With evGW0@PBEsol, we obtain for ZnPSe<sub>2</sub>S (P-1, #2) a theoretical band gap of 2.69 eV.

Calculations on La2CuPS5 (Ima2) with HISS yield a theoretical smallest direct gap of 3.270 eV.

Calculations on Cs<sub>2</sub>GaF<sub>5</sub> (P4/mmm, #123) with r2SCAN yield a density of 4.147 g/cm³, a mean distance to the nearest neighbour of 2.192 Å, a lattice constant a of 6.572 Å, a lattice constant c of 3.991 Å and a mean distance from the Cs site to its 10 nearest neighbours of 3.134 Å.

With r2SCAN, we obtain for Zn<sub>2</sub>SnGeN<sub>4</sub> (I-4, #82) a volume of 12.4 Å³ per atom.

Calculations on MoCl<sub>6</sub> (P-31m, #162) (at 1.5 GPa) with SOGGA yield a theoretical band gap of 0.94 eV.

Calculations on Pt<sub>2</sub>CuAl (I4/mmm, #139) with r2SCAN yield a lowest optical phonon at the zone centre (negative if imaginary) of 95.45 cm⁻¹.

With PBEsol, we obtain for KRb₂YI₆ (#148) an elastic constant C33 of 10.45 GPa, an elastic constant C44 of 3.31 GPa, a highest zone-centre vibration of the computed cell of 159.5 cm⁻¹, an energy of mixing from Rb3YI6 and K3YI6 in the R-3 structure of -3.887 meV/atom, a Poisson's ratio (Hill average) of 0.362 and a longitudinal speed of sound in a polycrystal of 1.934 km/s.

Calculations on BNbO<sub>4</sub> (I-4, #82) (on the lattice of BVO4) with r2SCAN yield a theoretical smallest direct gap of 4.841 eV.